{"formula": "Sr7ZnTi12O32", "sg": "Cm", "xc": "HSE06 hybrid DFT", "E_f [eV atom⁻¹]": -3.16}
{"formula": "AlFeO6Sr2", "sg": "Fm-3m, No. 225", "xc": "r2SCAN meta-GGA", "E_f [eV atom⁻¹]": -2.62}
{"formula": "BaPd2PbAs", "sg": "I4/mmm", "xc": "r2SCAN meta-GGA", "E_f [eV atom⁻¹]": -0.74}
{"formula": "SrWN3", "sg": "P21/c", "xc": "r2SCAN meta-GGA", "E_f [eV atom⁻¹]": -0.79}
{"formula": "Fe6Ge6Mg", "sg": "P6/mmm, No. 191", "xc": "r2SCAN meta-GGA", "E_f [eV atom⁻¹]": -0.06}
{"formula": "Ni3O8SbZn2", "sg": "C2/m, No. 12", "xc": "HSE06 hybrid DFT", "E_f [eV atom⁻¹]": -1.47}
{"formula": "FeAl31O48", "sg": "R3", "xc": "PBE0", "E_f [eV atom⁻¹]": -3.12}
{"formula": "Ca2GaN4P", "sg": "I-4, No. 82", "xc": "r2SCAN meta-GGA", "E_f [eV atom⁻¹]": -1.07}